{"formula": "Zr4GeP2", "sg": "No. 11", "case": "neutral zirconium vacancy defect (Vac_{Zr}) (next to 4 P), 28 atoms/cell", "xc": "HSE12s", "density of states within about 0.4 eV of the Fermi energy [states/eV per atom]": 0.389}
{"formula": "Sb5Se8", "sg": "No. 216", "case": "tellurium on the selenium site (Te_{Se}) (3-fold site), site fraction 1/32", "xc": "BEEF-vdW", "remark": "doubtful: the cells may differ in a second way, such as a distortion that only some of them made, so their differences needn't come from the stated change", "density of states within about 0.4 eV of the Fermi energy [states/eV per atom]": 0.238}
{"formula": "Nb3Mo5", "sg": "No. 229", "case": "neutral molybdenum on the niobium site (Mo_{Nb}), 32 atoms/cell", "xc": "hybrid DFT (HSE06)", "density of states within about 0.4 eV of the Fermi energy [states/eV per atom]": 0.478}
{"formula": "cubic Laves phase TiCo2", "case": "niobium on the cobalt site (Nb_{Co}), site fraction 1/16", "xc": "DFT (PBEsol)", "density of states within about 0.4 eV of the Fermi energy [states/eV per atom]": 1.372}
{"formula": "La2Ir4AlSn3", "sg": "No. 115", "xc": "r2SCAN+rVV10", "density of states within about 0.4 eV of the Fermi energy [states/eV per atom]": 0.581}
{"formula": "Nb2C", "sg": "No. 164", "xc": "r2SCAN+SOC", "density of states within about 0.4 eV of the Fermi energy [states/eV per atom]": 0.435}
{"formula": "Hf3Rh3Ni2B", "sg": "No. 189", "case": "neutral rhodium on the nickel site (Rh_{Ni}), 27 atoms/cell", "xc": "DFT (PBEsol)", "density of states within about 0.4 eV of the Fermi energy [states/eV per atom]": 0.483}
{"formula": "Ca5Ag2Al", "sg": "No. 69", "xc": "hybrid DFT (HSE06)", "density of states within about 0.4 eV of the Fermi energy [states/eV per atom]": 0.528}
{"formula": "NbMoPt14", "sg": "No. 123", "xc": "HSE12s", "density of states within about 0.4 eV of the Fermi energy [states/eV per atom]": 0.637}
{"formula": "RhPt3", "sg": "No. 139", "case": "gold on the rhodium site (Au_{Rh}), site fraction 1/8", "xc": "optB88-vdW", "density of states within about 0.4 eV of the Fermi energy [states/eV per atom]": 1.595}
{"formula": "La2Zn2In3", "sg": "No. 11", "xc": "r2SCAN+D4", "remark": "doubtful: the average over energy may be far from the value at the Fermi level itself, and can even change the other way", "density of states within about 0.4 eV of the Fermi energy [states/eV per atom]": 0.412}
{"formula": "Cr2Ti3CN4", "sg": "No. 160", "case": "tin on the titanium site (Sn_{Ti}) (site 3 of 3), site fraction 1/12", "xc": "DFT (PBEsol)", "remark": "doubtful: the cells may differ in a second way, such as a distortion that only some of them made, so their differences needn't come from the stated change", "density of states within about 0.4 eV of the Fermi energy [states/eV per atom]": 0.480, "spin polarization near E_F [%]": 12.84, "total magnetic moment per cell [μB]": 9.976, "largest single-site spin moment (m_max) [μB]": 1.919}
{"formula": "BaLaBi", "sg": "No. 139", "xc": "r2SCAN+SOC", "density of states within about 0.4 eV of the Fermi energy [states/eV per atom]": 1.077}
{"formula": "Sc4Ru3Pd", "sg": "No. 123", "case": "neutral palladium vacancy defect (Vac_{Pd}), 32 atoms/cell", "xc": "r2SCAN+rVV10", "density of states within about 0.4 eV of the Fermi energy [states/eV per atom]": 0.552}
{"formula": "MoTiTe4", "sg": "No. 187", "case": "neutral lithium interstitial (Li_{i}), 24 atoms/cell", "xc": "DFT (r2SCAN)", "density of states within about 0.4 eV of the Fermi energy [states/eV per atom]": 0.370}
{"formula": "MgPd4As2", "sg": "No. 1", "case": "neutral magnesium vacancy defect (Vac_{Mg}) (12-fold site), 28 atoms/cell", "xc": "rev-vdW-DF2", "density of states within about 0.4 eV of the Fermi energy [states/eV per atom]": 0.421}
{"formula": "BaMnRhAs2", "sg": "No. 119", "xc": "DFT (PBEsol)", "density of states within about 0.4 eV of the Fermi energy [states/eV per atom]": 0.760, "spin polarization near E_F [%]": -7.31, "largest single-site spin moment (m_max) [μB]": 2.472}
{"formula": "CaRhAl5", "sg": "No. 123", "case": "sodium on the calcium site (Na_{Ca}), site fraction 1/4", "xc": "TM", "remark": "doubtful", "density of states within about 0.4 eV of the Fermi energy [states/eV per atom]": 0.369}
{"formula": "Ca2PdZn3Al4", "sg": "No. 115", "case": "neutral zinc on the aluminum site (Zn_{Al}) (site 3 of 3), 30 atoms/cell", "xc": "r2SCAN+SOC", "remark": "doubtful", "density of states within about 0.4 eV of the Fermi energy [states/eV per atom]": 0.438}
{"formula": "La5Ru2Zn", "sg": "No. 69", "case": "hafnium on the lanthanum site (Hf_{La}) (3-fold site), site fraction 1/20", "xc": "optB86b-vdW", "density of states within about 0.4 eV of the Fermi energy [states/eV per atom]": 0.971}
{"formula": "Ni2AuSn4", "sg": "No. 166", "case": "magnesium on the gold site (Mg_{Au}), site fraction 1/4", "xc": "MS1", "density of states within about 0.4 eV of the Fermi energy [states/eV per atom]": 0.363}
{"formula": "La2Pd4AuSb3", "sg": "No. 21", "xc": "DFT (PBEsol)", "density of states within about 0.4 eV of the Fermi energy [states/eV per atom]": 0.467}
{"formula": "Pt4Si", "sg": "No. 129", "case": "neutral hydrogen interstitial (H_{i}), 40 atoms/cell", "xc": "optB88-vdW", "density of states within about 0.4 eV of the Fermi energy [states/eV per atom]": 0.591}
{"formula": "θ-MnN", "sg": "No. 139", "case": "vanadium on the manganese site, site fraction 1/16", "xc": "hybrid DFT (HSE06)", "density of states within about 0.4 eV of the Fermi energy [states/eV per atom]": 0.181, "spin polarization near E_F [%]": 17.03, "largest single-site spin moment (m_max) [μB]": 3.875}
{"formula": "V6PdSb", "sg": "Pm-3", "xc": "DFT (PBEsol)", "density of states within about 0.4 eV of the Fermi energy [states/eV per atom]": 1.339, "spin polarization near E_F [%]": -0.24, "largest single-site spin moment (m_max) [μB]": 0.115}
{"formula": "Ti5V3C2N2", "sg": "No. 8", "xc": "SOGGA", "density of states within about 0.4 eV of the Fermi energy [states/eV per atom]": 0.585}
{"formula": "SrRh2As2", "sg": "No. 14", "xc": "DFT (PBEsol)", "density of states within about 0.4 eV of the Fermi energy [states/eV per atom]": 0.428}
{"formula": "4Ha-TaSe2", "case": "antimony on the selenium site (Sb_{Se}) (site 3 of 4), site fraction 1/24", "xc": "HISS", "density of states within about 0.4 eV of the Fermi energy [states/eV per atom]": 0.534}
{"formula": "Cu3Au-type TaIr3", "xc": "TM", "density of states within about 0.4 eV of the Fermi energy [states/eV per atom]": 0.374}
{"formula": "W2RuCuAl4", "sg": "No. 25", "xc": "rev-vdW-DF2", "density of states within about 0.4 eV of the Fermi energy [states/eV per atom]": 0.526}
{"formula": "AgCu4Bi", "sg": "No. 216", "case": "magnesium on the silver site (Mg_{Ag}), site fraction 1/4", "xc": "rev-vdW-DF2", "remark": "doubtful", "density of states within about 0.4 eV of the Fermi energy [states/eV per atom]": 0.287}
{"formula": "Ag2Cu", "sg": "No. 123", "case": "neutral copper vacancy defect (Vac_{Cu}), 24 atoms/cell", "xc": "DFT (r2SCAN)", "density of states within about 0.4 eV of the Fermi energy [states/eV per atom]": 0.274}